Experimentally, Li3Sb (α, Na3As type, P63/mmc) has an ionisation energy of 3.9 eV (photoemissive threshold). RPBE+D3 predicts that hexagonal Li3Sb(0001) surface (slab thickness = 16.7 Å) has a VBM depth below vacuum of 2.96 eV.
PBEsol gives Nb4Ta4CP7 (space group Imm2, No. 44) a cell volume per atom of 15.1 Å³/atom.